GaN (P63mc) with Sn on 2.08% of the Ga sites (9.2×10²⁰ cm⁻³), periodic array of neutral dopants, at the undoped r2SCAN lattice
functional: r2SCAN
remark: not checked against measurements
spin-orbit-induced change in the band-filling energy E<sub>F</sub> − E<sub>c</sub> of the undoped host at equivalent rigid-band electron doping: 0.000 eV

AlH<sub>3</sub>Cl(ads) → AlH<sub>2</sub>Cl(ads) + H(ads) on the Ru(0001) surface
functional: harmonic transition-state theory on optB88-vdW//rev-vdW-DF2
remark: the same calculation in rev-vdW-DF2 missed its lab check on barriers
log10 of the rate constant of the forward reaction in s⁻¹ at 200 °C: 13.0
log10 of the rate constant of the forward reaction in s⁻¹ at 300 °C: 13.1
log10 of the rate constant of the forward reaction in s⁻¹ at 400 °C: 13.1
log10 k<sub>b</sub> (s⁻¹ per site, unit coverages) at 300 °C: 13.1

freestanding (100)-oriented monoclinic ZrO<sub>2</sub> (P21/c) thin film with a thickness of 6 cation layers, pristine surfaces, ε<sub>biaxial</sub> = +1.5%
functional: r²SCAN+rVV10
remark: not checked against measurements; the k-mesh can miss a band edge
average ionization potential of the two surfaces: 7.55 eV
electron affinity referenced to the mean vacuum level of the two surfaces: 3.67 eV
calculated E<sub>g</sub> (counting any surface states): 3.88 eV

Ruddlesden-Popper Sr2TiO4 with 2 Zr for Ti in 4 formula units, lowest arrangement found, stress-free, space group P21/c, the ideal Ruddlesden-Popper cell's axes a ≤ b, single domain at 0 K and fixed strain
functional: r²SCAN+rVV10 with PBEsol's Born charges and ε∞
remark: this method missed its lab check
directionally averaged static relative permittivity ε<sub>r</sub>: 32.6
static dielectric tensor component ε<sub>aa</sub>: 39.9
total (electronic + ionic) dielectric constant along b: 39.9
c-axis static κ: 18.1

InGaZnO<sub>4</sub> in the amorphous state, Ga atom (bonded to 5 O at 1.88 to 1.96 Å), melt-quench model no. 1, without defects
functional: HSE06 on r²SCAN geometries
remark: such values missed their lab check; a learned potential made the glass
⁷¹Ga quadrupole coupling constant (C_Q): 20.2 MHz

α-Al2O3 (R-3c), P on Al's site, neutral, 1e20 defects/cm³
functional: PBEsol (partly with r²SCAN force constants) + T-matrix and Boltzmann transport
remark: the same calculation in r2SCAN missed its lab check
average phonon-defect scattering rate at 2 THz due to force-constant changes only: 0.78 ns⁻¹
average phonon-defect scattering rate at 3 THz due to force-constant changes only: 5.1 ns⁻¹
average phonon-defect scattering rate at 4 THz due to force-constant changes only: 27 ns⁻¹
average phonon-defect scattering rate at 6 THz due to force-constant changes only: 180 ns⁻¹
average phonon-defect scattering rate at 8 THz due to force-constant changes only: 140 ns⁻¹
average phonon-defect scattering rate at 12 THz due to force-constant changes only: 130 ns⁻¹

amorphous In-Ga-Zn oxide (In:Ga:Zn = 5:1:3), In atom (with a share of the trapped electrons; neighbours O at 2.13, 2.23, 2.29, 2.31 and 2.50 Å; nearest metal In at 2.98 Å; 1.99 Å from the defect) at an O vacancy (charge 0; the missing O was bonded to 2 In, 1 Ga and 1 Zn; nearest metals In at 1.6 Å, In at 2.0 Å, Zn at 2.5 Å, Ga at 2.8 Å and Zn at 3.6 Å)
functional: HSE06 ΔSCF on r²SCAN geometries
remark: not checked against measurements; a learned potential made the glass
In 3d core-level binding energy shift relative to the In average in the defect-free film: -0.15 eV

reaction CClBr<sub>3</sub>⁺(g, rearranged) → CBr<sub>3</sub>⁺(g) + Cl(g)
functional: ωB97M-V//ωB97X-D3(BJ)
remark: not checked against measurements; the ion is at best metastable
reaction energy for dissociation at 0 K: 0.61 eV

SiH_ad → H_ad + Si_ad on the Si termination of C54-TiSi<sub>2</sub>(111)
functional: optB88-vdW//rev-vdW-DF2
remark: not checked against measurements; the surface itself rearranges
Δ<sub>r</sub>E for separately adsorbed species: -0.10 eV

the reaction CH3CC* + O* → CH2CC* + OH* on Co(0001)
functional: optB88-vdW//rev-vdW-DF2
remark: not checked against measurements
Δ<sub>r</sub>E for separately adsorbed species: 0.60 eV

beta-Si3N4 (P63/m), Ge on Si's site, charge -1, spin 1/2, about Cs symmetry, nucleus: Si with 4 N at 1.71 to 1.74 Å, 5.88 Å from the atom with the most spin, mean of 2 alike
functional: DD-PBE0 on HSE06 geometries
remark: this charge is never the stable one; the isotropic part lacks core polarization
²⁹Si isotropic hyperfine coupling constant: -13.9 MHz
²⁹Si dipolar hyperfine coupling T (A∥ = a<sub>iso</sub> + 2T): -0.72 MHz

diamond cubic Si (Fd-3m), interstitial Nb, in its lowest form at each charge
functional: r2SCAN
relaxation volume in charge state 0: 7.4 Å³
slope of the defect formation energy versus biaxial strain in the (001) plane (tensile positive) for charge state 0: -57 meV/%
dE_f/dε for uniaxial stress ∥ [110] (ε > 0 in tension, q = 0, min. over orientations): -31 meV/%
strain derivative of the defect formation energy for uniaxial stress along [110] (tensile strain positive), charge state 0, maximum over defect orientations: -22 meV/%